Calculations on a parallel bilayer of H-MoTe2 in AbA AbA stacking (layers pressed together at 4 GPa, registry given from bottom to top, anions as capital letters) with r2SCAN+rVV10 (remark: not checked against measurements) yield a total energy (enthalpy under pressure) referenced to AbA BcB stacking of 262.25 meV per unit cell and a d_int (distance between the layers' facing atomic planes) of 3.793 Å. Calculations on a parallel WS2 bilayer at 50% of the in-plane displacement from AbA BcB to AbA CaC (layers pressed together at 1 GPa, registry given from bottom to top, anions as capital letters) with optB86b-vdW (remark: not checked against measurements; sensitive to the choice of valence shells) yield a total energy (enthalpy under pressure) referenced to AbA BcB stacking of 20.45 meV per unit cell and a d_int (distance between the layers' facing atomic planes) of 3.060 Å. With optB86b-vdW, we obtain for a parallel WSe2 bilayer at 50% of the in-plane displacement from AbA BcB to AbA CaC (layers pressed together at 8 GPa, registry given from bottom to top, anions as capital letters) (remark: not checked against measurements; sensitive to the choice of valence shells) a total energy (enthalpy under pressure) referenced to AbA BcB stacking of 64.83 meV per unit cell and a d_int (distance between the layers' facing atomic planes) of 2.776 Å. Calculations on a parallel bilayer of MoS2 in AbA AbA stacking (under a vertical pressure of 2 GPa, sites lettered from the bottom, anions in capitals) with HSE06-D3(BJ) on r2SCAN+rVV10 geometries (remark: not checked against measurements; sensitive to the layer spacing, which this method didn't relax) yield a total energy (enthalpy under pressure) referenced to AbA BcB stacking of 182.42 meV per unit cell.